Computed values

1. melt-quenched amorphous InGaZnO₄ (quench rate 3 K/ps), O atom (bonded to 1 Ga and 3 Zn; 3.93 Å from the defect) at interstitial H (charge +1; as a hydroxyl; nearest metals Ga at 2.3 Å, Ga at 2.6 Å, In at 2.8 Å, In at 3.1 Å and In at 3.1 Å): LAK on r2SCAN geometries (remark: such values missed their lab check; a learned potential made the glass) nuclear quadrupole coupling constant C_Q of ¹⁷O -3.03 MHz